At the r²SCAN ΔSCF on r²SCAN+rVV10 geometries level, a surface O atom (bonded to Si, and to Ta of the adsorbate; 0.3 Å below the adsorbate-free surface's top heavy atom) beside the adsorbed product of the step O-H* + TaCl5 → O-TaCl4* + HCl on α-cristobalite SiO2(101) with 4.9 single silanols per nm² (coverage 0.61 per nm²) (remark: its lab check passed, but had no case like this; the product may have lower forms) shows a core-level O 1s binding energy (from the vacuum level of the adsorbate-free surface, calibrated to one measured line) of 537.44 eV, a core-level O 1s binding-energy shift (relative to the substrate's own line) of -0.53 eV, an initial-state part of the O 1s shift (relative to the substrate's own line) of 0.48 eV and a final-state (screening) part of the O 1s shift (relative to the substrate's own line) of -1.01 eV.